Simulation summary

According to r²SCAN molecular dynamics, the recoil ejection of AlCl from the surface of initially bare Al(111), then modified (added Cl: 3.6 per nm²) (kick along the outward normal to the group fragment of 1 Al and 1 Cl as a whole with ligands that it shared with its neighbours, which has 8 Al-Al and 1 Cl-Al bonds to the surface and whose Al lies 3.55 Å below the highest atom, 0.83 nm² cell at 0 K, one trajectory after a recoil of 4.001 eV) has a rise of the fragment of 1 Al and 1 Cl (at 15.56 fs) of 0.54 Å, a rise of the fragment of 1 Al and 1 Cl (at 31.5 fs) of 1.05 Å, a rise of the fragment of 1 Al and 1 Cl (at 47.99 fs) of 1.52 Å, a rise of the fragment of 1 Al and 1 Cl (at 69.96 fs) of 2.05 Å, a rise of the fragment of 1 Al and 1 Cl (at 93.29 fs) of 2.52 Å and a rise of the fragment of 1 Al and 1 Cl (at 124.46 fs) of 3.03 Å.